Mo [Im-3m], in uniaxial strain normal to (100), lateral lattice held | r2SCAN (remark: past the first instability in r2SCAN) | length of the most stretched Mo–Mo bond at 30% tensile strain 4.097 Å | length of the most stretched Mo–Mo bond at 33% tensile strain 4.191 Å